1. TaTiSi₂ (space group Cmmm): DFT (LDA) V/N 14.5 Å³/atom
2. CdZnCl₄, two-dimensional (2D) nanosheet, biaxially strained in plane by +2%: PW91 VBM depth below vacuum 8.05 eV
3. SnGe₃Se₃Te (space group Pm), +0.75% [010] uniaxial strain: DFT (LDA) directional harmonic mean hole mass ⟨1/m_h*⟩⁻¹ 0.317 m_0
4. Mg₃ZnO₄ (space group Pm3̄m): DFT (r2SCAN) calculated band gap 3.04 eV